{"compound": "monoclinic ordered Zr0.5Ti0.5O2(100) surface", "space_group": "C2", "system": "9.7 Å thick layer", "method": "PBE", "electron affinity χ [eV]": 4.57}
{"compound": "monoclinic SnZr2HfS8", "space_group": "Cm", "system": "sheet, 2-layer stack", "method": "LDA", "electron affinity χ [eV]": 5.82}
{"compound": "rhombohedral Cu3AgO2(0001) surface", "space_group": "R-3m", "system": "9.4 Å thick layer", "method": "PBE", "electron affinity χ [eV]": 4.45}
{"compound": "In4Ga4Se5S3", "system": "sheet", "method": "HSE03", "electron affinity χ [eV]": 4.19}
{"compound": "In2Ga2AlP5", "space_group": "Imm2", "system": "(010) surface, 4.0 Å film", "method": "optB88-vdW", "electron affinity χ [eV]": 3.74}
{"compound": "rhombohedral MoSeTe", "space_group": "R3m", "system": "sheet, 3-layer stack", "method": "r2SCAN", "remark": "doubtful", "electron affinity χ [eV]": 5.52}
{"compound": "monoclinic ordered LiCl0.75Br0.25(010) surface", "space_group": "C2/m", "system": "9.1 Å thick layer", "method": "PBE", "electron affinity χ [eV]": 1.78}
{"compound": "monoclinic ordered Sc0.75Al0.25N(010) surface", "space_group": "C2/m", "system": "7.7 Å thick layer", "method": "LDA", "electron affinity χ [eV]": 3.25}
{"compound": "4H-C(0001) surface", "system": "H-terminated 4.1 Å slab", "method": "r2SCAN", "electron affinity χ [eV]": 0.68}
{"compound": "sinoite (Si2N2O)", "system": "(110) slab, 14.2 Å thick layer", "method": "PBE+D3(BJ)", "electron affinity χ [eV]": 2.97}
{"compound": "monoclinic ordered BiSbS1.5Te1.5", "space_group": "Cm", "system": "sheet, 2-layer stack", "method": "PBE+D3(BJ)", "remark": "doubtful", "electron affinity χ [eV]": 4.75}
{"compound": "orthorhombic TiSiO4(110) surface", "space_group": "Imm2", "system": "4.9 Å thick layer", "method": "PBEsol", "electron affinity χ [eV]": 5.59}
{"compound": "trigonal Pt3Ti3Ge2Si(11-20) surface", "space_group": "P3m1", "system": "8.4 Å thick layer", "method": "PBEsol", "electron affinity χ [eV]": 4.00}
{"compound": "rhombohedral GeBi2Te4", "space_group": "R-3m", "system": "sheet, 1 monolayer", "method": "SCAN", "electron affinity χ [eV]": 4.22}
{"compound": "rhombohedral ordered In0.5Al0.5P0.5As0.5(11-20) surface", "space_group": "R3m", "system": "4.1 Å thick layer", "method": "PBE", "electron affinity χ [eV]": 3.62}
{"compound": "orthorhombic Ta2O5(010) surface", "space_group": "Cmmm", "system": "19.5 Å thick layer", "method": "r2SCAN", "electron affinity χ [eV]": 4.49, "measured": "Ta2O5 (phase not stated): electron affinity = 3.3 eV"}